Calculated properties

We ran SCAN on CsKTe (P63) and found that its ρ is 3.65 g/cc.